Al3NiPtRh (#139) | r²SCAN+rVV10 (remark: doubtful: the cell and its end members may not have kept one structure) | mixing energy relative to Rh2NiAl3 and Pt2NiAl3 in the P4/mmm structure: -5.396 meV/atom